Simulation summary

At the rev-vdW-DF2 level, nitrogen ingress at the (111) face of copper (the most weakly bound atom of an adsorbed layer of 5.9 N atoms/nm² (3 per cell), with the others left on the surface, from its most stable site on the surface to that up to 2.15 Å deep) (remark: not checked against measurements; this atom moved to a lower site on the surface, so it may no longer be the most weakly bound; metastable, as a structure with two adatoms bonded lies lower; the highest saddle was missed, so the barrier is only a lower bound; the saddle leads back to the surface on both sides, so it isn't this hop's and may be wrong) shows a pre-exp. factor (300 °C) of 9e+12 s⁻¹.